At the HSE level, a neutral Se-site vacancy (V_Se) (site 6 of 6) in monoclinic Cd4 S1 Se3 in Pm (cell size N_atoms = 32) shows a mean outward shift of the defect site's first shell of neighbours of -0.252 Å and a largest shift of a host atom of 0.714 Å.
According to r2SCAN+D3(BJ), triclinic B5 C1 Mo4 Sc4 in P1 has a density of states within about 0.4 eV of the Fermi level of 0.444 states/eV per atom.
At the PET-MAD-S 1.6+D3(BJ) (machine-learned potential) level, tetragonal As5 B1 Ga2 In2 in I-4m2 shows an energy of formation of -0.18 eV/atom.
According to r2SCAN+rVV10, Li substituting for Mg (Li_Mg) in cubic Ca3 Mg1 Sr1 in Pm-3m (1 in every 6 substituted) has a density of states within about 0.4 eV of the Fermi level of 0.998 states/eV per atom.